Computed values

compound & case & functional & remark & attractive force drawing Cu back to the surface after 126.94 fs [eV/Å] & attractive force drawing Cu back to the surface after 162.9 fs [eV/Å] \\
\hline
pristine Cu(111) after an uptake of 4.6 F atoms nm⁻² & recoil ejection of Cu from the surface, Cu kicked along the outward surface normal with 5.57 eV, bonded by 9 Cu-Cu and 1 Cu-F bonds, 1.45 Å beneath the topmost atom, 0.66 nm² supercell, T = 0 K, single trajectory & r2SCAN molecular dynamics & may be off, as the trajectory didn't conserve energy well & 0.64 & 0.26 \\